Calculated properties

dissociation of adsorbed 1,3-cyclohexadiene into adsorbed cyclo[CH2CHCHCHCHCH] and adsorbed H on Ru(0001), chd: 1,3-cyclohexadiene
functional: harmonic transition-state theory on r2SCAN+rVV10//rev-vdW-DF2
remark: the same calculation in rev-vdW-DF2 missed its lab check on barriers
log10 of the forward rate constant in s⁻¹ (200 °C): 13.0
log10 of the forward rate constant in s⁻¹ (300 °C): 13.1
log10 of the forward rate constant in s⁻¹ (400 °C): 13.1
log10 of the backward rate constant in s⁻¹ (300 °C, per site at unit coverages): 4.8
log10 of the reaction probability per collision from the gas (300 °C): 0.0

reaction CHCHCHCHCCC* + O* → CCHCHCHCCC* + OH* on the Mo(110) surface
functional: harmonic transition-state theory on RPBE//rev-vdW-DF2
log10 of the forward rate constant in s⁻¹ (200 °C, per site at unit coverages): -1.2
log10 of the forward rate constant in s⁻¹ (300 °C, per site at unit coverages): 1.3
log10 of the forward rate constant in s⁻¹ (400 °C, per site at unit coverages): 3.0
log10 of the backward rate constant in s⁻¹ (300 °C, per site at unit coverages): 6.9

loss of one H atom from adsorbed SiHCl to the Rh(111) surface, leaving SiCl* and H*
functional: harmonic transition-state theory on optB88-vdW//rev-vdW-DF2
remark: the same calculation in rev-vdW-DF2 missed its lab check on barriers; the saddle is mainly another motion than the bond's breaking
log10 of the forward rate constant in s⁻¹ (200 °C): 10.7
log10 of the forward rate constant in s⁻¹ (300 °C): 11.0
log10 of the forward rate constant in s⁻¹ (400 °C): 11.3
log10 of the backward rate constant in s⁻¹ (300 °C, per site at unit coverages): 5.2